First-principles data

1. CuC$_{10}$O$_2$N$_2$H$_8$S$_2$ in P$\bar{1}$, triclinic: r²SCAN+rVV10 formation energy -0.03 eV/atom